Simulation summary

RuSi$_{2}$ (ruthenium silicide) (space group Cmce); HSE06 hybrid DFT; calculated least direct gap 1.14 eV
CaNaKSiS$_{4}$ (space group Cc); HSE06 hybrid DFT; calculated least direct gap 4.21 eV; density 2.29 g/cm³; energy above competing phases 21 meV/atom
CsCu$_{2}$NbTe$_{4}$ (cesium copper niobium telluride) (space group C2); HSE06 hybrid DFT; calculated least direct gap 1.75 eV
ZnHgSi$_{2}$As$_{3}$P (space group P1); r2SCANh; calculated least direct gap 1.90 eV; calculated band gap with spin-orbit coupling 1.83 eV; density 5.49 g/cm³; energy above competing phases 29 meV/atom
tantalum oxytriiodide (space group C2/m); HSE06 hybrid DFT; calculated least direct gap 1.81 eV
Tl$_{2}$Ta$_{3}$NbO$_{11}$ (thallium tantalum niobium oxide) (space group C2/c); HSE06 hybrid DFT; calculated least direct gap 3.04 eV
Ti$_{2}$PoO$_{6}$ (space group Pnma); HSE06 hybrid DFT; calculated least direct gap 4.00 eV; calculated band gap with spin-orbit coupling 3.50 eV; density 6.41 g/cm³; energy above competing phases 16 meV/atom
V$_{4}$Ba$_{6}$SeS$_{15}$ (space group Cc); HSE06 hybrid DFT; calculated least direct gap 2.46 eV